CCSD(T)//ωB97X-D3(BJ) gives gaseous CdO (name: cadmium monoxide) (remark: not checked against measurements; not a one-electron transition, so may not be a spectrum's first strong band; the neutral has a lower form) an EA_v of 2.26 eV.
CCSD(T)//ωB97X-D3(BJ) gives gaseous V(OH)3 (name: trihydroxovanadium) (remark: not checked against measurements) an EA_v of 0.26 eV, an adiabatic electron affinity of 0.87 eV and a vertical detachment energy of the anion of 1.53 eV.
ωB97M-V//ωB97X-D3(BJ) predicts that gaseous CoCl2Br (name: bromodichlorocobalt) (remark: not checked against measurements; not a one-electron transition, so may not be a spectrum's first strong band) has an EA_v of 4.26 eV and a vertical detachment energy of the anion of 5.03 eV.
r2SCAN-D4//ωB97X-D3(BJ) predicts that gaseous MnI (name: manganese monoiodide) (remark: not checked against measurements; probably a little low, as the bonds to iodine come out too short) has an EA_v of 1.17 eV and a vertical detachment energy of the anion of 1.47 eV.
ωB97M-V//ωB97X-D3(BJ) predicts that gaseous BrO2 (name: bromine dioxide) (remark: not checked against measurements) has an EA_v of 2.25 eV, an adiabatic electron affinity of 2.53 eV and a vertical detachment energy of the anion of 2.71 eV.